DFT results

Ag2O4RuZn (C2/c) | r2SCAN | calculated minimum direct energy gap 0.41 eV
Cs2Au2Hg (I4/mmm) | HSE06 | calculated minimum direct energy gap 0.99 eV | calculated band-gap energy (incl. SOC) 0.91 eV
MgBeH4 (Cmcm) | r²SCANh | calculated minimum direct energy gap 4.75 eV | calculated density 1.17 g/cm³ | E_compound − E_competing phases 13 meV atom⁻¹
ErMg2ScO5 (P-1), no spin | r²SCAN+U (remark: 4f levels left out) | calculated minimum direct energy gap 4.09 eV
K2Ta3Br9 (C2/m) | HSEsol | calculated minimum direct energy gap 1.88 eV | calculated density 5.36 g/cm³ | E_compound − E_competing phases -22 meV atom⁻¹
LuMoO3 (Pnma) | r2SCAN | calculated minimum direct energy gap 1.63 eV
N2W (P-6m2) | HSE06 | calculated minimum direct energy gap 1.99 eV
Ag2K8MoS8 (Cc) | HSE06 | calculated minimum direct energy gap 1.57 eV | calculated band-gap energy (incl. SOC) 1.55 eV